crystal & symmetry & case & method & remark & result \\
\hline
Nb3B2 & P4/mbm & on the lattice of V3B2 & DFT-PBEsol & - & density of states within about 0.2 eV of the Fermi level 0.232 states/eV per atom \\
Cu2SiS2Se & Imm2 & - & DFT-PBEsol & - & calculated smallest direct gap 0.345 eV \\
CdMoF6 & R-3 & - & DFT-PBEsol & - & net moment 0.25 μB per atom \\
BaRh2Sn & R-3m & +1.5% uniaxial strain along [0001] & DFT-r2SCAN & - & density of states within about 0.2 eV of the Fermi level 0.681 states/eV per atom; mean Fermi velocity 4.416 10⁵ m/s; energy relative to the unstrained cell 1.396 meV/atom; uniaxial stress, positive in tension 1.226 GPa \\
orthorhombic potassium copper selenide KCuSe & Cmcm & - & DFT-r2SCAN & without LO-TO splitting & top optical phonon 328 cm⁻¹ \\
monoclinic Cu$_{2}$Al$_{2}$Se$_{3}$S & C2 & - & r2SCAN+SOC & - & energy of mixing from CuAlSe2 and CuAlS2 in the I-42d structure 4.353 meV/atom \\
tetragonal cesium rubidium lithium sulfide CsRbLi$_{2}$S$_{2}$ & P4mm & - & r2SCAN+D3(BJ)-ATM & - & calculated band gap 3.31 eV \\
CsKS & P42/mmc & on the lattice of CsRbS & DFT-HSE06 & - & lowest optical phonon at the zone centre (negative if imaginary) 34.79 cm⁻¹ \\
rhombohedral ordered Mg$_{0.8}$Zn$_{0.2}$O & R$\bar{3}$m & - & DFT-r2SCAN & - & calculated smallest direct gap 4.232 eV \\
tetragonal NaIn$_{3}$P$_{2}$Te$_{2}$ & P$\bar{4}$m2 & lattice fixed to that of NaIn$_{3}$P$_{2}$Se$_{2}$ & DD-r2SCANH & - & calculated band gap 1.92 eV \\
BeSnPAs & I212121 & - & PET-OMat-S (machine-learned potential) & without LO-TO splitting & top optical phonon 542 cm⁻¹ \\
cubic ordered ScAl$_{0.5}$In$_{0.5}$ & Fm$\bar{3}$m & - & DFT-r2SCAN & - & lowest optical phonon at the zone centre (negative if imaginary) 172.2 cm⁻¹ \\
orthorhombic LaIBr$_{2}$ & Cmc2$_{1}$ & ε = +2% along [100], all other strain components zero & HSE06+D3(BJ) & - & calculated smallest direct gap 3.653 eV; energy relative to the unstrained cell 2.454 meV/atom; uniaxial stress, positive in tension 1.186 GPa \\
trigonal lutetium manganese oxide LuMn$_{2}$O$_{6}$ & P$\bar{3}$1m & - & BLYP & - & net moment 0.56 μB per atom \\
rhombohedral hafnium titanium tungsten carbide HfTiWC$_{2}$ & R3m & - & SevenNet-0 (machine-learned potential) & - & elastic constant C44 92.22 GPa; Poisson's ratio (Hill average) 0.349; longitudinal speed of sound in a polycrystal 5.865 km/s; transverse speed of sound in a polycrystal 2.824 km/s; elastic Debye temperature 404.2 K \\
Ti6Zn2AlIn3 & I4mm & - & OFR2 & - & energy of formation -0.25 eV per atom \\